First-principles data

| Formula | Symmetry | Case | Functional | Result |
|---|---|---|---|---|
| cubic AuAgHg₂ | Fm3̄m | lattice parameters set to AuAgGa₂ values | DFT-PBE | mean distance to the nearest neighbour 2.866 Å; mean distance from the Hg site to its 8 nearest neighbours 2.866 Å |
| TaWS2Se2 | - | sheet | DFT-PBEsol | mean distance to the nearest neighbour 2.469 Å; height between the outermost atoms 3.493 Å; lattice constant a 3.266 Å; lattice constant b 5.658 Å; mean distance from the W site to its 6 nearest neighbours 2.463 Å |
| orthorhombic W₂MoSi₆ | C222 | (100)-plane biaxial strain: +1.5%, cell clamped out of plane | DFT-PBEsol | mean distance to the nearest neighbour 2.587 Å; shortest distance from Mo to its first shell of neighbours 2.594 Å; longest distance from Mo to its first shell of neighbours 2.713 Å |
| orthorhombic SrPbTiSnO₆ | Pmmm | lattice parameters set to BaSrTiSnO₆ values | DFT-PBEsol | mean distance to the nearest neighbour 2.146 Å; mean distance from the Pb site to its 12 nearest neighbours 2.852 Å |
| trigonal Ta₂NbCo₉ | P3̄m1 | +3% axial strain along [112̄0] at fixed cross-section | DFT-r2SCAN | mean distance to the nearest neighbour 2.546 Å; shortest distance from Nb to its first shell of neighbours 2.546 Å; longest distance from Nb to its first shell of neighbours 2.623 Å |
| BiSbSeTe2 | - | sheet, +3.2% uniaxial strain in its plane, at right angles to a shortest lattice vector, other dimensions held | DFT-PBE | mean distance to the nearest neighbour 3.047 Å; height between the outermost atoms 7.077 Å; shortest distance from Bi to its first shell of neighbours 3.066 Å; longest distance from Bi to its first shell of neighbours 3.140 Å |
| HfZrSi2O8 | I-4m2 | +4.5% biaxial strain in the (001) plane, other dimensions held | DFT-PBEsol | mean distance to the nearest neighbour 1.762 Å; shortest distance from Zr to its first shell of neighbours 2.247 Å; longest distance from Zr to its first shell of neighbours 2.257 Å |
| α-manganese monotelluride | P6₃/mmc | (0001)-plane biaxial strain: +2.4%, cell clamped out of plane | DFT-PBE | mean distance to the nearest neighbour 2.911 Å; shortest distance from Te to its first shell of neighbours 2.911 Å; longest distance from Te to its first shell of neighbours 2.911 Å |
| orthorhombic TlCu₂Br₃ | Cmcm | lattice parameters set to CsCu₂Br₃ values | DFT-r2SCAN | mean distance to the nearest neighbour 2.618 Å; mean distance from the Tl site to its 8 nearest neighbours 3.634 Å |
| PbSiP2 | P3m1 | on the lattice of PbSiAs2 | DFT-PBEsol | mean distance to the nearest neighbour 2.439 Å; mean distance from the P site to its first shell of neighbours 2.469 Å |
| orthorhombic MgSn₂O₃ | Cmc2₁ | lattice parameters set to MgZn₂O₃ values | DFT-PBEsol | mean distance to the nearest neighbour 1.936 Å; mean distance from the Sn site to its 4 nearest neighbours 2.155 Å |
| orthorhombic BiAs₃Se₂Te₄ | Imm2 | lattice parameters set to BiSb₃Se₂Te₄ values | DFT-PBEsol | mean distance to the nearest neighbour 2.915 Å; mean distance from the As site to its 6 nearest neighbours 3.071 Å |
| orthorhombic Cu₂NiSn | Pmmn | (001)-plane biaxial strain: +4.5%, cell clamped out of plane | DFT-PBEsol | mean distance to the nearest neighbour 2.651 Å; shortest distance from Ni to its first shell of neighbours 2.647 Å; longest distance from Ni to its first shell of neighbours 2.811 Å |
| monoclinic Ga₂ScBN₄ | Cm | lattice parameters set to Ga₂AlBN₄ values | DFT-PBEsol | mean distance to the nearest neighbour 1.726 Å; mean distance from the Sc site to its 4 nearest neighbours 1.964 Å |
| Ti4AlN3 | P63/mmc | +2% biaxial strain in the (0001) plane, other dimensions held | DFT-PBEsol | mean distance to the nearest neighbour 2.189 Å; shortest distance from Ti to its first shell of neighbours 2.070 Å; longest distance from Ti to its first shell of neighbours 2.141 Å |
| monoclinic WTi₂SiO₈ | Pm | lattice parameters set to WHf₂SiO₈ values | DFT-r2SCAN | mean distance to the nearest neighbour 1.882 Å; mean distance from the Ti site to its 6 nearest neighbours 2.034 Å |